Formula	System	Method	Remark	Result
a-SiO$_2$ with a surface OH coverage of 4.1 per nm²	reaction O-H* + AlMe3 → O-AlMe2* + CH4 (AlMe3 = trimethylaluminium) at a full inhibitor layer of bis(dimethylamino)dimethylsilane (bound by SiMe2(NMe2)2 + H* → SiC4H12N* + C2H7N; 2.1 per nm²), 1.45 nm² supercell, gas pressure 10 Pa	transition-state theory on r2SCAN+rVV10	not checked against measurements; one patch of a glass that a learned potential made; the slab has a lower form; with estimated vibrations	log₁₀ of the net reaction rate per surface site (s⁻¹) at 150 °C, side reactions ignored -2.2; log₁₀ of the net reaction rate per surface site (s⁻¹) at 250 °C, side reactions ignored -1.5; log₁₀ of the net reaction rate per surface site (s⁻¹) at 350 °C, side reactions ignored -1.5
amorphous Si$_3$N$_4$ surface with 4.3 NH$_2$ nm⁻² and 4.3 NH nm⁻²	reaction N-H* + MoCl5 → N-MoCl4* + HCl at a full inhibitor layer of benzotriazole (bound by benzotriazole + NH2* → C6H4N3* + NH3; 3.4 per nm²), less one molecule per cell,, 1.16 nm² supercell, gas pressure 10 Pa	transition-state theory on r2SCAN+rVV10	not checked against measurements; from a constrained structure, not a true saddle; its edge-sharing tetrahedra may be unusually reactive; one patch of a glass that a learned potential made; the products lie above the transition state; the slab has a lower form; with estimated vibrations	log₁₀ of the net reaction rate per surface site (s⁻¹) at 250 °C, side reactions ignored 3.7; log₁₀ of the net reaction rate per surface site (s⁻¹) at 400 °C, side reactions ignored 3.0; log₁₀ of the net reaction rate per surface site (s⁻¹) at 550 °C, side reactions ignored 2.3